DFT (r2SCAN) gives Sr₅Cu₃ [I4/mcm] a resistivity–mean free path product along the worst axis of 40.9 ×10⁻¹⁶ Ω m².

DFT (r2SCAN) gives LaIrSi₃ [I4mm] a resistivity–mean free path product along the worst axis of 20.0 ×10⁻¹⁶ Ω m².

DFT (r2SCAN) gives Mg₂Co₃Ni [R3̄m] a resistivity–mean free path product along the worst axis of 10.2 ×10⁻¹⁶ Ω m² and a transport spin polarization of 53 %.

DFT (r2SCAN) gives YScMg4Zn2 [P-4m2] a resistivity–mean free path product along the worst axis of 15.3 ×10⁻¹⁶ Ω m².

DFT (r2SCAN) gives CaRu2Al9 [P6/mmm] a resistivity–mean free path product along the worst axis of 47.4 ×10⁻¹⁶ Ω m².

DFT (r2SCAN) predicts that SrPt₂Ge₂ [P4/nmm] has a resistivity–mean free path product along the worst axis of 50.5 ×10⁻¹⁶ Ω m².

DFT (r2SCAN) predicts that La₂Zn₃Ga₅ [Ibam] has a resistivity–mean free path product along the worst axis of 29.3 ×10⁻¹⁶ Ω m².

r²SCAN+rVV10 gives AuIn₂Te [Pmn2₁] a resistivity–mean free path product along the worst axis of 57.2 ×10⁻¹⁶ Ω m².

DFT (r2SCAN) gives Sr₂Ga₃Al [P6̄m2] a resistivity–mean free path product along the worst axis of 41.9 ×10⁻¹⁶ Ω m².

DFT (r2SCAN) gives Er₄YAl₁₅ [R3̄m] a resistivity–mean free path product along the worst axis of 22.8 ×10⁻¹⁶ Ω m².

DFT (r2SCAN) predicts that DyCuPb [P6₃mc] has a resistivity–mean free path product along the worst axis of 131 ×10⁻¹⁶ Ω m².

DFT (r2SCAN) predicts that Mg2Ir12Si7 [P-6] has a resistivity–mean free path product along the worst axis of 159 ×10⁻¹⁶ Ω m².